DFT results

* MgY3Sc3Se8 (R-3m), neutral C interstitial, 30-atom cell: PBEsol D(E) averaged from about 0.4 eV below to about 0.4 eV above E<sub>F</sub> 0.287 states/eV per atom
* monoclinic Ir1 Mn1 Si2 (No. 12): r2SCAN D(E) averaged from about 0.4 eV below to about 0.4 eV above E<sub>F</sub> 0.195 states/eV per atom, G<sub>Hill</sub> 107.1 GPa, isotropic Young's modulus in the Voigt–Reuss–Hill (VRH) scheme 283.6 GPa, Poisson's ratio (Voigt–Reuss–Hill average) 0.324, longitudinal sound velocity v<sub>l</sub> (polycrystalline) 6.215 km/s, isotropic aggregate V<sub>S</sub> 3.175 km/s
* tetragonal As2 Ba1 Pt2 (No. 139): vdW-DF3-opt2 D(E) averaged from about 0.4 eV below to about 0.4 eV above E<sub>F</sub> 0.454 states/eV per atom
* orthorhombic Mo1 Nb1 S8 Ta2 (No. 25), neutral vacancy on the S sublattice (next to 1 Nb and 2 Ta), simulation box of 24 atoms: r2SCAN+rVV10 D(E) averaged from about 0.4 eV below to about 0.4 eV above E<sub>F</sub> 0.386 states/eV per atom
* trigonal Al3 Ga3 N4 P2 (No. 156), As substituting for N (site 3 of 4), sublattice concentration 1/12: r2SCAN D(E) averaged from about 0.4 eV below to about 0.4 eV above E<sub>F</sub> 0.029 states/eV per atom
* orthorhombic Al6 Pt1 Rh5 (No. 65): vdW-DF D(E) averaged from about 0.4 eV below to about 0.4 eV above E<sub>F</sub> 0.326 states/eV per atom
* Ti4NbCN4 (I4/mmm), neutral Ti vacancy (next to 6 N), 50-atom cell: r2SCAN+SOC D(E) averaged from about 0.4 eV below to about 0.4 eV above E<sub>F</sub> 0.363 states/eV per atom
* orthorhombic Ir1 N1 Zr3 (No. 63), Hf substituting for Zr (15-fold site), sublattice concentration 1/18: r2SCAN D(E) averaged from about 0.4 eV below to about 0.4 eV above E<sub>F</sub> 0.536 states/eV per atom
* Pd5AuAl6 (P2/m): MS-PBEl D(E) averaged from about 0.4 eV below to about 0.4 eV above E<sub>F</sub> 0.271 states/eV per atom
* Ru2ZnAl3 (P4/mmm): AM05 D(E) averaged from about 0.4 eV below to about 0.4 eV above E<sub>F</sub> 0.306 states/eV per atom
* hexagonal Al1 B2 (No. 191): LDA D(E) averaged from about 0.4 eV below to about 0.4 eV above E<sub>F</sub> 0.110 states/eV per atom
* hexagonal Au1 Mg1 Sc1 (No. 189), Zn substituting for Au (next to 3 Mg and 6 Sc), sublattice concentration 1/9: r2SCAN D(E) averaged from about 0.4 eV below to about 0.4 eV above E<sub>F</sub> 0.756 states/eV per atom